crystal & system & functional & remark & distance between the germanium solute and its closest oxygen neighbor [Å] & distance between the germanium solute and its closest rhodium neighbor [Å] & Ge solute charge from Bader analysis [e] & germanium solute atomic volume from Voronoi analysis [Å^3] \\
\hline
Ge segregant at the O-terminated Rh(111)/SiO₂(0001) coincidence interface (SiO₂ as α-quartz) & optimal segregation site, A = 0.81 nm² per solute, coincidence lattice of 13:4 surface meshes, azimuthal rotation 13.9°, SiO₂ strained by -1.5% and -1.5% & r²SCAN & an idealized interface, with no sites tried inside the SiO2 & 1.76 & 2.29 & 1.91 & 10.9 \\